Computed values

Task: estimate the r2SCAN+rVV10 result for PhEt adsorbed on α-cristobalite SiO2(101) with 4.9 single silanols per nm² (non-dissociative adsorption, θ = 0.61 nm⁻²).
Answer: closest-contact distance between adsorbate C and surface H atoms not bonded to each other 2.24 Å

Q: What does harmonic transition-state theory on rev-vdW-DF2 give for the surface reaction CH$_3$NCH* + O* ⟶ CH$_3$NC* + OH* on the Ru(0001) slab (remark: this method missed its lab check on barriers)?
A: The log10(k$_f$/s⁻¹) at 200 °C, per site at unit coverages is -4.4, the log10(k$_f$/s⁻¹) at 300 °C, per site at unit coverages is -1.1, the log10(k$_f$/s⁻¹) at 400 °C, per site at unit coverages is 1.2 and the log10 of the reverse rate coefficient in s⁻¹ per surface site at 300 °C, for unit coverages of the reacting species is 4.4.

Q: What does optB88-vdW//rev-vdW-DF2 give for the decomposition of adsorbed SiI$_2$N(C(CH$_3$)(NCH$_3$))(CH$_3$) to adsorbed N,N'-dimethylacetamidinate and adsorbed SiI$_2$ over the Ni/Si-terminated (111) surface of NiSi (Me-amd: N,N'-dimethylacetamidinate) (remark: the same calculation in rev-vdW-DF2 missed its lab check; only an estimate, as no saddle converged)?
A: The activation barrier relative to the adsorbed reactant is 0.46 eV.

Task: estimate the transition-state theory on r2SCAN+rVV10 result for one Cl2 molecule in organosilicate glass (SiCOH) with CH2 as a quarter of its bridges (modelled as Si32C16O48H32) (at one cell's bottleneck, in a ring of 8 Si, 1 C and 7 O atoms, centred 1.9 Å from the nearest atom of the undisturbed glass, closest contact Cl to H 2.37 Å) (remark: not checked against measurements; the glass is a bond-switching model; for the intact gas, which may also react with the glass; one of the path's saddles is unconfirmed, so the barrier may be too low; uncertain by an order of magnitude or more; a real film may be far more permeable).
Answer: log10 of that cell's dilute-gas permeability in mol/(m s Pa) at 200 °C -58.1 and log10 of that cell's dilute-gas permeability in mol/(m s Pa) at 400 °C -45.6